Computed values

- Cs2PbS4Zn2 (space group C2/m, #12): TASK hole conductivity effective mass (directional harmonic mean) 1.254 m_0